Bi1 Pt1 S1 (P213, cubic); PET-MAD-S 1.6 (machine-learned potential); isotropic aggregate V_P 3.513 km s⁻¹; polycrystalline transverse sound velocity 1.713 km s⁻¹; θ_D^el 206.2 K
Lu2 S1 Te1 (R3m, rhombohedral); DFT (PBEsol); isotropic aggregate V_P 4.114 km s⁻¹; polycrystalline transverse sound velocity 2.380 km s⁻¹; θ_D^el 280.1 K
Al2 Ga1 In1 P3 Sb1 (Imm2, orthorhombic); PET-OMat-S (machine-learned potential); isotropic aggregate V_P 5.310 km s⁻¹; polycrystalline transverse sound velocity 3.011 km s⁻¹; θ_D^el 343.9 K
Co2 Sc1 Sn1 (Pm-3m, cubic); r2SCAN meta-GGA (remark: doubtful); isotropic aggregate V_P 5.336 km s⁻¹; polycrystalline transverse sound velocity 3.050 km s⁻¹; θ_D^el 407.6 K
Mn3Ga (Pm-3m); SevenNet-0 (machine-learned potential) (remark: doubtful: the cell is unstable against strain in DFT); isotropic aggregate V_P 4.182 km s⁻¹; polycrystalline transverse sound velocity 1.868 km s⁻¹; θ_D^el 270.2 K
Fe1 Ni2 Pd3 (Cmmm, orthorhombic); r2SCAN meta-GGA; isotropic aggregate V_P 5.343 km s⁻¹; polycrystalline transverse sound velocity 2.758 km s⁻¹; θ_D^el 389.6 K
Cd1 Ir7 (Fm-3m, cubic), keeping the Ir7Ga lattice; SevenNet-0 (machine-learned potential); isotropic aggregate V_P 4.545 km s⁻¹; polycrystalline transverse sound velocity 1.876 km s⁻¹; θ_D^el 258.6 K
CrFe2Rh (I4/mmm); DFT (PBEsol) (remark: doubtful); isotropic aggregate V_P 5.456 km s⁻¹; polycrystalline transverse sound velocity 3.498 km s⁻¹; θ_D^el 502.6 K
HfPdMn (I4mm); r2SCAN meta-GGA (remark: not the ground state); isotropic aggregate V_P 4.268 km s⁻¹; polycrystalline transverse sound velocity 2.215 km s⁻¹; θ_D^el 287.4 K
Cu3 S4 Sb1 (P-43m, cubic); MACE-MPA-0 (machine-learned potential); isotropic aggregate V_P 4.391 km s⁻¹; polycrystalline transverse sound velocity 2.005 km s⁻¹; θ_D^el 248.1 K
C1 Hf2 Rh6 (Fm-3m, cubic); PET-OMat-S (machine-learned potential); isotropic aggregate V_P 5.361 km s⁻¹; polycrystalline transverse sound velocity 2.872 km s⁻¹; θ_D^el 393.5 K
Sc4P3Bi (Pm-3m); DFT (PBEsol); isotropic aggregate V_P 5.791 km s⁻¹; polycrystalline transverse sound velocity 3.365 km s⁻¹; θ_D^el 408.2 K
PbO (Fm-3m), on the lattice of BaO; optPBE-vdW; isotropic aggregate V_P 2.823 km s⁻¹; polycrystalline transverse sound velocity 1.640 km s⁻¹; θ_D^el 194.3 K
Cr1 Mn2 Ni1 (Fm-3m, cubic); r2SCAN meta-GGA (remark: doubtful: the cell is unstable against strain in DFT); isotropic aggregate V_P 5.683 km s⁻¹; polycrystalline transverse sound velocity 2.927 km s⁻¹; θ_D^el 404.3 K
Ce5 P4 S1 (Immm, orthorhombic); DFT (PBEsol); isotropic aggregate V_P 5.003 km s⁻¹; polycrystalline transverse sound velocity 2.964 km s⁻¹; θ_D^el 343.2 K
Co1 In4 (Im-3m, cubic); PET-OMat-S (machine-learned potential); isotropic aggregate V_P 3.582 km s⁻¹; polycrystalline transverse sound velocity 1.857 km s⁻¹; θ_D^el 216.4 K
Mg6Si2NF (Fm-3m); PET-MAD-S 1.6 (machine-learned potential); isotropic aggregate V_P 7.600 km s⁻¹; polycrystalline transverse sound velocity 4.478 km s⁻¹; θ_D^el 595.5 K
Ir1 Mn3 (Pm-3m, cubic); DFT (PBEsol) (remark: doubtful: the cell is unstable against strain in DFT); isotropic aggregate V_P 6.546 km s⁻¹; polycrystalline transverse sound velocity 3.747 km s⁻¹; θ_D^el 551.0 K
Al5Ga3Sb4As4 (Cm); r2SCAN meta-GGA; isotropic aggregate V_P 4.851 km s⁻¹; polycrystalline transverse sound velocity 2.802 km s⁻¹; θ_D^el 310.4 K
Mo7 W1 (Fm-3m, cubic); EAM (force field) (remark: doubtful: the cell is unstable against strain in DFT); isotropic aggregate V_P 4.494 km s⁻¹; polycrystalline transverse sound velocity 2.297 km s⁻¹; θ_D^el 295.9 K
Br6 Cs2 Pt1 (Fm-3m, cubic), keeping the Cs2NpBr6 lattice; MACE-MPA-0 (machine-learned potential); isotropic aggregate V_P 1.637 km s⁻¹; polycrystalline transverse sound velocity 1.001 km s⁻¹; θ_D^el 95.12 K
Cu5 Rh1 (P2/m, monoclinic); r2SCAN meta-GGA; isotropic aggregate V_P 5.138 km s⁻¹; polycrystalline transverse sound velocity 2.476 km s⁻¹; θ_D^el 362.5 K
Sn1 W3 (Pm-3n, cubic); MACE-MPA-0 (machine-learned potential); isotropic aggregate V_P 5.328 km s⁻¹; polycrystalline transverse sound velocity 2.519 km s⁻¹; θ_D^el 330.8 K
Al1 Pd7 (Fm-3m, cubic); PET-MAD-S 1.6 (machine-learned potential); isotropic aggregate V_P 4.635 km s⁻¹; polycrystalline transverse sound velocity 2.096 km s⁻¹; θ_D^el 287.4 K